We ran transition-state theory on HSE06-D3(BJ)//r²SCAN+rVV10 on the reaction O-[C5H13O2Si]* + HfI4 → O-HfI3* + [C5H13O2Si]I at a full inhibitor layer of trimethoxy(propyl)silane (bound by Si(nPr)(OMe)3 + H* → SiC5H13O2* + CH4O; 2.8 per nm²), less one molecule per cell, on amorphous SiO2 with 4.1×10¹⁴ OH/cm² (1.45 nm² cell, gas at 10 Pa) (remark: not checked against measurements; one patch of a glass that a learned potential made; the slab has a lower form; with estimated vibrations) and found that its log10 of the rate constant of the reaction from the adsorbed state in s⁻¹ (250 °C) is -8.3.